First-principles data

Formula & Space group & Case & Theory & Remark & Surface energy per unit area [J m-2] \\
\hline
LiGaS$_2$ (lithium gallium sulfide) & P$\bar{3}$m1, No. 164 & (10$\bar{1}$0)-oriented surface, 15.3 Å slab & PBE+D3(BJ) & doubtful: it includes the strain energy of another functional's geometry & 0.81 \\